Computed values

| Compound | Space group | System | Theory | Remark | Result |
|---|---|---|---|---|---|
| AgNi2Sn | P63/mmc, no. 194 | - | LDA | - | density of electronic states g(E) within roughly 0.2 eV on either side of the Fermi level 0.608 states/eV per atom |
| NbRuTi | I4mm, no. 107 | - | PBEsol | - | density of electronic states g(E) within roughly 0.2 eV on either side of the Fermi level 0.417 states/eV per atom; avg. Fermi velocity vF 5.763 10⁵ m/s; G_VRH 100.6 GPa; Young's modulus E in the Hill approximation 260.2 GPa; elastic stiffness constant C11 366.2 GPa; elastic stiffness constant C12 132.9 GPa |
| AlHfNi6 | P4/mmm, no. 123 | - | PBEsol | - | density of electronic states g(E) within roughly 0.2 eV on either side of the Fermi level 0.744 states/eV per atom; G_VRH 93.35 GPa; Young's modulus E in the Hill approximation 242.8 GPa; elastic stiffness constant C11 284.2 GPa; elastic stiffness constant C12 157.1 GPa; elastic stiffness constant C13 168.4 GPa |
| fluorite-type In2Pt | - | +1.5% uniaxial strain along [110] | WC+SOC | - | density of electronic states g(E) within roughly 0.2 eV on either side of the Fermi level 0.390 states/eV per atom; avg. Fermi velocity vF 10.79 10⁵ m/s |
| SeTl2 | P-3m1, no. 164 | on the lattice of In2Se | r2SCAN | - | density of electronic states g(E) within roughly 0.2 eV on either side of the Fermi level 0.162 states/eV per atom |
| Pt2Zr | Immm, no. 71 | - | r2SCAN | - | density of electronic states g(E) within roughly 0.2 eV on either side of the Fermi level 0.502 states/eV per atom; avg. Fermi velocity vF 4.125 10⁵ m/s |
| C4NbW3 | Cmm2, no. 35 | - | r2SCAN | - | density of electronic states g(E) within roughly 0.2 eV on either side of the Fermi level 0.352 states/eV per atom |
| NaMgAgF6 | P312 | - | PBEsol | doubtful: a missing or small moment may come from starting with too little spin, or none | density of electronic states g(E) within roughly 0.2 eV on either side of the Fermi level 1.140 states/eV per atom |
| AsGa3N3Sb | P3m1, no. 156 | on the lattice of Ga3AlN3As | HSE06 | - | density of electronic states g(E) within roughly 0.2 eV on either side of the Fermi level 0.068 states/eV per atom |
| TiNiSi2 | P4/nmm | - | PBEsol | - | density of electronic states g(E) within roughly 0.2 eV on either side of the Fermi level 0.699 states/eV per atom; G_VRH 98.39 GPa; Young's modulus E in the Hill approximation 241.6 GPa; elastic stiffness constant C11 266.2 GPa; elastic stiffness constant C12 116.1 GPa; elastic stiffness constant C13 91.44 GPa |
| AlCo2Rh | P4/mmm, no. 123 | - | r2SCAN+rVV10 | - | density of electronic states g(E) within roughly 0.2 eV on either side of the Fermi level 0.627 states/eV per atom; avg. Fermi velocity vF 3.492 10⁵ m/s; spin polarisation of the electronic states near the Fermi level -62.24 %; highest spin moment of any atom 1.884 Bohr magnetons |
| CInTiW | P63mc, no. 186 | - | PBEsol | - | density of electronic states g(E) within roughly 0.2 eV on either side of the Fermi level 0.400 states/eV per atom; G_VRH 112.9 GPa; Young's modulus E in the Hill approximation 279.1 GPa; elastic stiffness constant C11 330.9 GPa; elastic stiffness constant C12 89.43 GPa; elastic stiffness constant C13 112.0 GPa |
| Ge6SiC | P3m1 | +0.75% biaxial strain in the (0001) plane | GFN1-xTB (tight binding) | - | density of electronic states g(E) within roughly 0.2 eV on either side of the Fermi level 0.135 states/eV per atom; E(ε) − E(0) 1.374 meV/atom; average in-plane stress (σxx + σyy)/2 (tensile > 0) 1.299 GPa |
| AlGa3NSb3 | Pmm2, no. 25 | - | OFR2 | - | density of electronic states g(E) within roughly 0.2 eV on either side of the Fermi level 0.103 states/eV per atom |
| CGe4Si5 | R3m, no. 160 | -1% uniaxial strain along [0001] | GFN1-xTB (tight binding) | - | density of electronic states g(E) within roughly 0.2 eV on either side of the Fermi level 0.056 states/eV per atom; E(ε) − E(0) 0.918 meV/atom; uniaxial stress (tension positive) -1.502 GPa |
| Ge2Nb2TaZr | P4mm, no. 99 | - | optB86b-vdW | - | density of electronic states g(E) within roughly 0.2 eV on either side of the Fermi level 0.425 states/eV per atom |
| SrPbCu2Sb2 | P-3m1 | - | WC | - | density of electronic states g(E) within roughly 0.2 eV on either side of the Fermi level 0.201 states/eV per atom |
| RhSi6Sr | P4/mmm, no. 123 | - | r2SCAN+SOC | - | density of electronic states g(E) within roughly 0.2 eV on either side of the Fermi level 0.160 states/eV per atom |
| AlFeMnW | F-43m, no. 216 | - | LDA | - | density of electronic states g(E) within roughly 0.2 eV on either side of the Fermi level 0.259 states/eV per atom; avg. Fermi velocity vF 2.264 10⁵ m/s |
| MgScAu2Si2 | P-6m2 | - | SCAN | - | density of electronic states g(E) within roughly 0.2 eV on either side of the Fermi level 0.314 states/eV per atom |
| MoRuTi | P4/nmm, no. 129 | - | HSE06 | - | density of electronic states g(E) within roughly 0.2 eV on either side of the Fermi level 0.493 states/eV per atom |
| MoSe4Zr | P-6m2, no. 187 | on the lattice of TiMoSe4 | r2SCAN | - | density of electronic states g(E) within roughly 0.2 eV on either side of the Fermi level 0.193 states/eV per atom |
| BaMn2Sn2 | I4/mmm, no. 139 | +1.5% shear strain between [100] and [001] | r2SCAN | - | density of electronic states g(E) within roughly 0.2 eV on either side of the Fermi level 0.218 states/eV per atom; highest spin moment of any atom 4.257 Bohr magnetons; E(ε) − E(0) 0.516 meV/atom; shear stress component 0.424 GPa |
| AsMoNi | P-62m, no. 189 | - | TASK | doubtful: the average over energy may be far from the value at the Fermi level itself, and can even change the other way | density of electronic states g(E) within roughly 0.2 eV on either side of the Fermi level 0.753 states/eV per atom |
| Nb2S5 | C2/m, no. 12 | - | vdW-DF3-opt2 | - | density of electronic states g(E) within roughly 0.2 eV on either side of the Fermi level 0.107 states/eV per atom |
| C2Ge2MoTa3 | P3m1, no. 156 | - | LDA | - | density of electronic states g(E) within roughly 0.2 eV on either side of the Fermi level 0.381 states/eV per atom |
| Sb3Se2 | R-3m, no. 166 | -3.6% biaxial strain in the (0001) plane, other dimensions held | r2SCAN | - | density of electronic states g(E) within roughly 0.2 eV on either side of the Fermi level 0.500 states/eV per atom; E(ε) − E(0) 26.10 meV/atom; average in-plane stress (σxx + σyy)/2 (tensile > 0) -4.459 GPa |
| Ba4GeP | P4/mmm | +1.8% shear strain between [110] and [001] | HISS | - | density of electronic states g(E) within roughly 0.2 eV on either side of the Fermi level 0.544 states/eV per atom; E(ε) − E(0) 0.350 meV/atom; shear stress component 0.155 GPa |
| Al5CuZr | P4/mmm, no. 123 | - | r2SCAN | - | density of electronic states g(E) within roughly 0.2 eV on either side of the Fermi level 0.501 states/eV per atom |
| Co2CuTi2 | Immm, no. 71 | - | HSE06 | - | density of electronic states g(E) within roughly 0.2 eV on either side of the Fermi level 0.618 states/eV per atom |
| AlRuTi | P-62m, no. 189 | - | MS-PBEl | - | density of electronic states g(E) within roughly 0.2 eV on either side of the Fermi level 0.888 states/eV per atom |
| La2PtZn | Amm2, no. 38 | - | HSE06 | - | density of electronic states g(E) within roughly 0.2 eV on either side of the Fermi level 0.728 states/eV per atom; avg. Fermi velocity vF 3.157 10⁵ m/s; G_VRH 13.52 GPa; Young's modulus E in the Hill approximation 37.20 GPa; ν (Hill average) 0.376; polycrystalline longitudinal sound velocity 2.859 km/s |